Calculated properties

Q: What does rev-vdW-DF2 give for Nb4W2Si3Ge (Amm2) (remark: doubtful: it includes the strain energy of another functional's geometry)?
A: The mixing energy relative to Nb2WSi2 and Nb2WGe2 in the P4/mbm structure is 1.097 meV per atom.